Calculated properties

Calculations on substitutional Sn on the Si site (SnSi) (site 2 of 2) in Ge₉Si₂C (space group P3m1) (1 in 6) with GGA-PBEsol yield an electronic DOS in a window of about ±0.4 eV centered on the Fermi energy of 0.127 states/eV per atom.